SiO2 on Si0.5Ge0.5(001) strained to Si, Si atom (bonded to 1 H at 1.62 Å, 2 Si at 2.33 to 2.34 Å and 2 Ge at 2.37 to 2.58 Å; bonded to the added H; 8.9 Å into the Si0.5Ge0.5 from the interface) at interstitial H (charge -1; 7.9 Å into the Si0.5Ge0.5 from the interface) in a stack by HSE06 (remark: one small model of the interface; the alloy is an ordered stand-in) -> IAO partial charge on Si in the ground state 0.13 e